Calculated properties

| Compound | System | Functional | Remark | Mean O 1s ΔBE (initial state, same atoms, defective minus defect-free) [eV] |
|---|---|---|---|---|
| low-density a-InGaZnO4 model with ρ = 5.53 g·cm⁻³ | 16 O atoms (those within 4 Å of the defect) at an O vacancy holding two H (charge 0; as two H on metals; the missing O was bonded to 2 In and 2 Zn; nearest metals In at 2.0 Å, Zn at 2.2 Å, In at 2.3 Å, Zn at 2.5 Å and Zn at 3.5 Å) | DFT-r2SCAN | not checked against measurements; a learned potential made the glass | -0.04 |